We ran HSE06-D3(BJ)//r²SCAN+rVV10 on the reaction La-O-H* + Zr(NMe2)4 → La-O-Zr(NMe2)3* + HNMe2 (next cycle's ligand exchange; following O-H* + LaCp3 → O-La(C5H5)2* + CpH and then O-La(C5H5)2* + H2O → O-La(C5H5)(OH)* + CpH and then O-La(C5H5)(OH)* + H2O → O-La(OH)2* + CpH; the grafted La is bonded to two O and two OH of the surface) on hydroxylated α-cristobalite SiO2(101) (single silanols, 4.9 OH/nm²) (1.63 nm² supercell) (remark: the starting surface has a lower form) and found that its theoretical gap of the thin slab with its surface states (before the step) is 6.73 eV, its highest occupied level of the slab (before the step, relative to vacuum) is -7.96 eV, its lowest unoccupied level of the slab (before the step, relative to vacuum) is -1.23 eV, its theoretical gap of the thin slab with its surface states (at the transition state) is 4.16 eV, its theoretical gap of the thin slab with its surface states (after the step, with any gaseous product gone) is 4.42 eV and its highest occupied level of the slab (after the step, with any gaseous product gone, relative to vacuum) is -5.36 eV. When the reaction O-H* + WF6 → O-WF5* + HF (first ligand exchange) on hydroxylated monoclinic HfO2(-111), with 2.3 terminal OH, 2.3 bridging OH and 2.3 H2O per nm² (1.31 nm² cell) is calculated with HSE06-D3(BJ)//r²SCAN+rVV10, the theoretical gap of the thin slab with its surface states (before the step) is 5.85 eV, the highest occupied level of the slab (before the step, relative to vacuum) is -7.28 eV, the lowest unoccupied level of the slab (before the step, relative to vacuum) is -1.43 eV and the theoretical gap of the thin slab with its surface states (at the transition state) is 3.78 eV. When the etch step (*Si)3Si(OH) + HF(g) + H2O(g) → (*Si)2SiF(OH) + *SiH + H2O(g) (HF breaking the Si-Si back bond, with H2O as the proton's relay) on Si(111), with one OH on each top Si atom (1.15 nm² cell) is calculated with r²SCAN+rVV10 (remark: its k-points omit Γ, so the gap may be too wide), the theoretical gap of the thin slab with its surface states (before the step) is 1.30 eV and the theoretical gap of the thin slab with its surface states (after the step, with any gaseous product gone) is 1.30 eV. We ran r²SCAN+rVV10 on the reaction N-H* + N-Ta(NH2)4* → (N)2Ta(NH2)3* + NH3 (condensation; following N-H* + TaCl5 → N-TaCl4* + HCl and then N-TaCl4* + NH3 → N-TaCl3(NH2)* + HCl and then N-TaCl3(NH2)* + NH3 → N-TaCl2(NH2)2* + HCl and then N-TaCl2(NH2)2* + NH3 → N-TaCl(NH2)3* + HCl and then N-TaCl(NH2)3* + NH3 → N-Ta(NH2)4* + HCl; the grafted Ta is bonded to one NH of the surface) on β-Si3N4(0001) slab with 6.0 NH2 and 6.0 NH surface sites per nm² (1.50 nm² supercell) and found that its theoretical gap of the thin slab with its surface states (before the step) is 3.38 eV. We ran HSE06-D3(BJ)//r²SCAN+rVV10 on the etch step *GeF + HF(g) → *GeF-F + H (on 1 O) (HF splitting its H-F bond; once the site has reacted with 1 HF) on clean rutile GeO2(110) surface (1.07 nm² surface cell) (remark: other bonds change too; sensitive to the slab's thickness) and found that its theoretical gap of the thin slab with its surface states (at the transition state) is 3.47 eV. We ran HSE06-D3(BJ)//r²SCAN+rVV10 on the etch step F2(g) → 2 F (near the surface, with no covalent bond to it), with none of the surface's bonds parted (the first reaction of F2 near the Ge-Ge dimer bond of (*Ge)2(*GeBr)GeBr) on Br/Ge(100)-(2×1) with Br-Ge-Ge-Br dimers (1.28 nm² surface cell) (remark: its k-points omit Γ, so the gap may be too wide) and found that its theoretical gap of the thin slab with its surface states (before the step) is 1.64 eV, its highest occupied level of the slab (before the step, relative to vacuum) is -6.29 eV and its lowest unoccupied level of the slab (before the step, relative to vacuum) is -4.66 eV. We ran HSE06-D3(BJ)//r²SCAN+rVV10 on the reaction BCl* → B* + Cl* (decomposition of an adsorbed fragment; the group's Cl moves to a surface Ge atom that is two bonds from its site) bridging the two atoms of one dimer (Ge and Ge) on otherwise clean Si(001)-2×1 with a top layer of Ge (2.36 nm² supercell) (remark: a state with two lone dangling bonds may have a lower, spin-polarized form; its k-points omit Γ, so the gap may be too wide; the reference surface isn't in its lowest form) and found that its theoretical gap of the thin slab with its surface states (with the products adsorbed) is 1.25 eV. When the reaction B(C2H5)3(g) → B(C2H5)2* + C2H5* (dissociative adsorption; B(C2H5)2 goes to the N atom and C2H5 to the Al atom) at two bonded surface atoms (bare Al and bare N) on bare AlN (11-20) surface (1.07 nm² supercell) is calculated with HSE06-D3(BJ)//r²SCAN+rVV10 (remark: its k-points omit Γ, so the gap may be too wide), the theoretical gap of the thin slab with its surface states (before the step) is 4.75 eV, the highest occupied level of the slab (before the step, relative to vacuum) is -6.55 eV, the lowest unoccupied level of the slab (before the step, relative to vacuum) is -1.80 eV, the theoretical gap of the thin slab with its surface states (at the transition state) is 4.47 eV and the theoretical gap of the thin slab with its surface states (with the products adsorbed) is 4.21 eV. When the etch step *Al + *OH + HCl(g) + H2O(g) → *Al-Cl + H2O(g) + H2O(g) (HCl turning OH into H2O, with H2O as the proton's relay) on hydroxylated α-Al2O3(1-102), with 4.1 terminal OH and 4.1 bridging OH per nm² (1.22 nm² cell) is calculated with HSE06-D3(BJ)//r²SCAN+rVV10 (remark: the path is probably at a poor site), the theoretical gap of the thin slab with its surface states (after the step, with any gaseous product gone) is 5.85 eV, the highest occupied level of the slab (after the step, with any gaseous product gone, relative to vacuum) is -7.55 eV and the lowest unoccupied level of the slab (after the step, with any gaseous product gone, relative to vacuum) is -1.70 eV. When the etch step *GaCl2 + HCl(g) → *GaCl2-Cl + H (on 1 As), where Cl is shared with Ga (HCl splitting its H-Cl bond; once the site has reacted with 2 HCl) on clean In0.5Ga0.5As(110) surface (1.46 nm² surface cell) is calculated with HSE06-D3(BJ)//r²SCAN+rVV10 (remark: its k-points omit Γ, so the gap may be too wide; the alloy is an ordered stand-in; the reference surface relaxed to a lower form; the site starts with other ligands than the equation's), the theoretical gap of the thin slab with its surface states (before the step) is 1.88 eV, the highest occupied level of the slab (before the step, relative to vacuum) is -6.02 eV, the lowest unoccupied level of the slab (before the step, relative to vacuum) is -4.13 eV and the theoretical gap of the thin slab with its surface states (with the products adsorbed) is 1.81 eV. We ran HSE06-D3(BJ)//r²SCAN+rVV10 on the reaction PH3(g) + Cl* → PH2* + HCl(g) (exchange with a surface group; the molecule's H atom bonds to the surface group's Cl atom, and the rest of the molecule stays on the surface) at a surface Ga atom on otherwise uncovered GaP(110) (a neighbouring P is H-terminated, 1.25 nm² supercell) (remark: its k-points omit Γ, so the gap may be too wide) and found that its theoretical gap of the thin slab with its surface states (before the step) is 2.39 eV, its highest occupied level of the slab (before the step, relative to vacuum) is -6.27 eV, its lowest unoccupied level of the slab (before the step, relative to vacuum) is -3.87 eV, its theoretical gap of the thin slab with its surface states (after the step, with any gaseous product gone) is 2.24 eV, its highest occupied level of the slab (after the step, with any gaseous product gone, relative to vacuum) is -5.96 eV and its lowest unoccupied level of the slab (after the step, with any gaseous product gone, relative to vacuum) is -3.72 eV. When the reaction BH2* → BH* + H* (decomposition of an adsorbed fragment; the group's H moves to a surface C atom that is bonded to its site) at two bonded surface atoms (C-BH2 and bare C) on diamond(110) that is otherwise H-covered (1.07 nm² supercell) is calculated with HSE06-D3(BJ)//r²SCAN+rVV10 (remark: its k-points omit Γ, so the gap may be too wide; other bonds change too; the surface rearranged as it relaxed), the theoretical gap of the thin slab with its surface states (at the transition state) is 2.49 eV.